Crystal	System	Functional	Remark	Result
hydroxylated monoclinic HfO<sub>2</sub> (001) facet with 7.6 μ-OH groups per nm²	Hf atom (in C6H18HfN3; bonded to 3 N, and to 3 O of the surface) of the adsorbed product of the step O-H* + Hf(NMe2)4 → O-Hf(NMe2)3* + HNMe2, at a coverage of 0.95/nm²	PBEsol ΔSCF on r²SCAN+rVV10 geometries	its lab check passed, but had no case like this; the product may have lower forms; less sure for a transition metal in a compound	Hf 4f7/2 BE shift from the substrate signal -0.78 eV
dissociation of adsorbed CH<sub>3</sub>N(CH<sub>2</sub>)CH<sub>2</sub>CHN(CH<sub>3</sub>)CH<sub>3</sub> into adsorbed CH<sub>3</sub>N(CH<sub>2</sub>)CH<sub>2</sub>CHN(CH<sub>2</sub>)CH<sub>3</sub> and H on the Co/Si-terminated CoSi(100) surface	-	RPBE//rev-vdW-DF2	not checked against measurements	reaction energy E<sub>rxn</sub>, non-interacting separate adsorbates 0.54 eV
gaseous MoMeF4	name: tetrafluoro(methyl)molybdenum	ωB97M-V//ωB97X-D3(BJ)	-	Mo 4d component of the MO hosting the attached electron after geometry relaxation of the anion 75 %; F 2p component of the MO hosting the attached electron after geometry relaxation of the anion 18 %; weight of the relaxed anion's excess-electron orbital outside the span of the occupied free-atom shells 4 %; RMS orbital radius of the additional electron in the relaxed negative ion 1.3 Å
silicon (100) surface in the 2×1 reconstruction with one hydrogen atom bonded to each dimer atom	C atom (in COS; bonded to O and S, and to Si of the surface) of reacted COS (inserted into a surface Si-Si bond), at a coverage of 0.85/nm²	HSE06 ΔSCF on r²SCAN+rVV10 geometries	its lab check passed, but had no case like this; other products may be lower; less sure, as electrons probably drifted into a level that the hole pulls down	C 1s XPS peak position on a binding-energy scale zeroed at the adsorbate-free surface's vacuum level and calibrated with one measured line 291.44 eV
hydroxylated α-Al<sub>2</sub>O<sub>3</sub>(0001) termination with 15.3 μ-OH/nm²	Al atom (bonded to 3 F, and to O of the surface) of intact adsorbed AlF3, at a coverage of 0.73/nm²	HSE06 ΔSCF on r²SCAN+rVV10 geometries	not checked against measurements	E<sub>B</sub>(Al 2p3/2) − E<sub>B</sub>(Al 2p3/2 of Al bonded to 3 F in gas-phase AlF<sub>3</sub>) -4.12 eV
the reaction MoOBr* → MoBr* + O* on Mo(110)	-	harmonic transition-state theory on rev-vdW-DF2	this method missed its lab check on barriers; further bonds break past the saddle	log10 k<sub>fwd</sub> (s⁻¹) at 200 °C 8.8; log10 k<sub>fwd</sub> (s⁻¹) at 300 °C 9.4; log10 k<sub>fwd</sub> (s⁻¹) at 400 °C 9.9; log10 k<sub>b</sub> (s⁻¹ per site, unit coverages) at 300 °C 8.9
gaseous ZrCl(NMe2)⁻	doublet, anion of: chloro(dimethylamido)zirconium	r²SCAN-D4//ωB97X-D3(BJ)	-	electronic energy difference E(quartet) − E(doublet) 0.16 eV
CHCHCH* + O* → CHCHC* + OH* step on the (211) surface of Rh	-	RPBE//rev-vdW-DF2	not checked against measurements	reaction energy E<sub>rxn</sub>, non-interacting separate adsorbates -0.72 eV